Calculated properties

r2SCAN meta-GGA predicts that RuNiLa3 (Pmmn) has a distance between the nearest nickel and ruthenium atoms of 2.63 Å, a distance between the nearest lanthanum and ruthenium atoms of 2.73 Å and a distance between the nearest lanthanum and nickel atoms of 2.87 Å.

r2SCAN meta-GGA predicts that Ag3MgLa2 (P-3m1) has a distance between the nearest magnesium and silver atoms of 2.92 Å and a distance between the nearest lanthanum and silver atoms of 3.13 Å.

r2SCAN meta-GGA gives Al6CuLa2Si4 (R-3m) a distance between the nearest copper and aluminum atoms of 2.47 Å, a distance between the nearest aluminum and silicon atoms of 2.50 Å and a distance between the nearest lanthanum and silicon atoms of 3.07 Å.

r2SCAN meta-GGA predicts that Na6O(PO4)Cl (F-43m) has a distance between the nearest phosphorus and oxygen atoms of 1.55 Å, a distance between the nearest sodium and oxygen atoms of 2.21 Å and a distance between the nearest sodium and chlorine atoms of 3.30 Å.

r2SCAN meta-GGA predicts that SnGa2Ag8 (Imm2) has a distance between the nearest silver and gallium atoms of 2.64 Å, a shortest Ag–Ag bond length of 2.81 Å and a distance between the nearest silver and tin atoms of 2.86 Å.

r2SCAN meta-GGA gives spinel Ga2CdO4 a distance between the nearest gallium and oxygen atoms of 2.01 Å and a distance between the nearest cadmium and oxygen atoms of 2.13 Å.

r2SCAN meta-GGA gives MnCu2GeS4 (I-42m) a distance between the nearest germanium and sulfur atoms of 2.25 Å, a distance between the nearest copper and sulfur atoms of 2.29 Å and a distance between the nearest manganese and sulfur atoms of 2.42 Å.

r2SCAN meta-GGA predicts that Mn2SmGe2 (I4/mmm) has a distance between the nearest manganese and germanium atoms of 2.52 Å and a distance between the nearest samarium and germanium atoms of 3.19 Å.

r2SCAN meta-GGA predicts that BaSrHfZrO6 (F-43m) has a distance between the nearest hafnium and oxygen atoms of 2.07 Å, a distance between the nearest zirconium and oxygen atoms of 2.09 Å, a distance between the nearest barium and oxygen atoms of 2.94 Å and a distance between the nearest strontium and oxygen atoms of 2.94 Å.

r2SCAN meta-GGA predicts that InNi6Sb (Pmm2) has a shortest Ni–Ni bond length of 2.50 Å, a distance between the nearest nickel and antimony atoms of 2.58 Å and a distance between the nearest nickel and indium atoms of 2.60 Å.

r2SCAN meta-GGA predicts that Al11CuY (C2/m) has a distance between the nearest copper and aluminum atoms of 2.56 Å, a shortest Al–Al bond length of 2.60 Å and a distance between the nearest yttrium and aluminum atoms of 3.24 Å.

r²SCAN+U+rVV10 predicts that MnLi3Na3I8 (R-3m) has a distance between the nearest manganese and iodine atoms of 2.95 Å, a distance between the nearest lithium and iodine atoms of 3.00 Å and a distance between the nearest sodium and iodine atoms of 3.15 Å.

r2SCAN meta-GGA gives BiAuMg4 (P4/mmm) a distance between the nearest magnesium and gold atoms of 2.76 Å and a distance between the nearest magnesium and bismuth atoms of 3.01 Å.

r2SCAN meta-GGA gives InZnHf4C2 (P-6m2) a distance between the nearest hafnium and carbon atoms of 2.26 Å, a distance between the nearest hafnium and zinc atoms of 2.97 Å and a distance between the nearest hafnium and indium atoms of 3.13 Å.

r2SCAN meta-GGA gives Al2IrFe (P4/mmm) a distance between the nearest iron and aluminum atoms of 2.57 Å and a distance between the nearest iridium and aluminum atoms of 2.58 Å.

r2SCAN meta-GGA predicts that Nb5Mo4Al (P4/mmm) has a distance between the nearest niobium and molybdenum atoms of 2.73 Å and a distance between the nearest niobium and aluminum atoms of 2.79 Å.

r²SCAN+rVV10 predicts that C30H28N2O4S4 (P-1) has a distance between the nearest carbon and hydrogen atoms of 1.08 Å, a distance between the nearest carbon and oxygen atoms of 1.21 Å, a shortest C–C bond length of 1.37 Å, a distance between the nearest carbon and nitrogen atoms of 1.40 Å and a distance between the nearest carbon and sulfur atoms of 1.70 Å.

r2SCAN meta-GGA gives RhPd14In (Amm2) a distance between the nearest palladium and indium atoms of 2.76 Å, a shortest Pd–Pd bond length of 2.76 Å and a distance between the nearest rhodium and palladium atoms of 2.76 Å.

r²SCAN+rVV10 predicts that CuCs2Br2Cl2 (Cmce) has a distance between the nearest copper and chlorine atoms of 2.26 Å, a distance between the nearest copper and bromine atoms of 2.51 Å and a distance between the nearest cesium and chlorine atoms of 3.49 Å.

r2SCAN meta-GGA gives Au2PtCa2 (C2/m) a distance between the nearest platinum and gold atoms of 2.69 Å, a distance between the nearest calcium and gold atoms of 2.97 Å and a distance between the nearest calcium and platinum atoms of 2.98 Å.

r2SCAN meta-GGA predicts that MoVCsO6 (P3) has a distance between the nearest vanadium and oxygen atoms of 1.72 Å, a distance between the nearest molybdenum and oxygen atoms of 1.78 Å and a distance between the nearest cesium and oxygen atoms of 3.02 Å.

r²SCAN+rVV10 predicts that C15H13ClN2O (P2_1) has a distance between the nearest hydrogen and nitrogen atoms of 1.02 Å, a distance between the nearest carbon and hydrogen atoms of 1.08 Å, a distance between the nearest carbon and oxygen atoms of 1.24 Å, a distance between the nearest carbon and nitrogen atoms of 1.28 Å, a shortest C–C bond length of 1.38 Å and a distance between the nearest carbon and chlorine atoms of 1.73 Å.

r²SCAN+U predicts that WCrBa2O6 (I4/mmm) has a distance between the nearest tungsten and oxygen atoms of 1.92 Å, a distance between the nearest chromium and oxygen atoms of 2.04 Å and a distance between the nearest barium and oxygen atoms of 2.82 Å.

r2SCAN meta-GGA predicts that ordered RuGe0.2Si0.8 (P4/mmm) has a distance between the nearest ruthenium and silicon atoms of 2.52 Å and a distance between the nearest ruthenium and germanium atoms of 2.59 Å.

r2SCAN meta-GGA predicts that Al2Hf5N3 (R-3m) has a distance between the nearest hafnium and nitrogen atoms of 2.24 Å and a distance between the nearest aluminum and hafnium atoms of 2.91 Å.

r2SCAN meta-GGA gives BaPdAuGe2 (P4/nmm) a distance between the nearest palladium and germanium atoms of 2.59 Å, a distance between the nearest gold and germanium atoms of 2.68 Å and a distance between the nearest barium and germanium atoms of 3.43 Å.

r2SCAN meta-GGA gives Ca8CuGa2 (C2/m) a distance between the nearest calcium and gallium atoms of 3.04 Å and a distance between the nearest calcium and copper atoms of 3.14 Å.

r2SCAN meta-GGA predicts that ordered LaNi2Ge0.5Si1.5 (P-4m2) has a distance between the nearest nickel and silicon atoms of 2.36 Å, a distance between the nearest nickel and germanium atoms of 2.39 Å and a distance between the nearest lanthanum and nickel atoms of 3.14 Å.

r2SCAN meta-GGA predicts that Zn3Pt2Ni (P-3m1) has a distance between the nearest platinum and zinc atoms of 2.54 Å and a distance between the nearest nickel and zinc atoms of 2.55 Å.

r²SCAN+U predicts that Sr2FeSbO6 (C2/m) has a distance between the nearest antimony and oxygen atoms of 1.98 Å, a distance between the nearest iron and oxygen atoms of 2.01 Å and a distance between the nearest strontium and oxygen atoms of 2.54 Å.

r²SCAN+rVV10 predicts that Y8GeP3Te3 (R-3m) has a distance between the nearest yttrium and phosphorus atoms of 2.78 Å, a distance between the nearest yttrium and germanium atoms of 2.86 Å and a distance between the nearest yttrium and tellurium atoms of 3.08 Å.

r2SCAN meta-GGA predicts that ordered Zr0.5Ti0.5Si (Pmn2_1) has a shortest Si–Si bond length of 2.43 Å, a distance between the nearest titanium and silicon atoms of 2.58 Å and a distance between the nearest zirconium and silicon atoms of 2.70 Å.